Computed values

r²SCAN run on hexagonal rhenium diboride, chromium-for-rhenium substitution, sublattice concentration 1/8 finished: average DOS within approximately ±0.4 eV of the Fermi level = 0.249 states/eV per atom
PBE run on (110) cubic barium chloride surface [Fm-3m, No. 225], d_slab = 15.5 Å finished: conduction band minimum below the vacuum level = 1.39 eV
SevenNet-l3i5 (machine-learned potential) run on GeSiO4 [C2221], (110) surface, 10.0 Å film finished: E_surf = 1.02 J/m^2
PBEsol run on (010) NiPdSi2 surface [Pmn21, No. 31], d_slab = 5.4 Å finished: workfunction = 4.96 eV